Simulation summary

Task: estimate the PBE+U result for the manganese iron tantalum oxide MnFe$_2$Ta$_2$O$_8$ (#15).
Answer: largest single-site spin moment (m$_{max}$) 4.630 μ_B